| compound | case | functional | remark | net reaction energy (zero at infinitely separated molecule and glass, byproduct evolved as free gas, exothermic negative) [eV] |
|---|---|---|---|---|
| a-SiN:H ([H] = 20 at.%, cell composition Si44N62H26) | reaction Si-H + HBr → Si-Br + H2 of one molecule with one Si-H bond, avg. over 3 typical bond sites | PBE0-D3(BJ) on r²SCAN+rVV10 geometries | the same calculation in r2SCAN+rVV10 missed its lab check on reaction energies; the glass is a bond-switching model; many such bonds gave no path | -0.12 |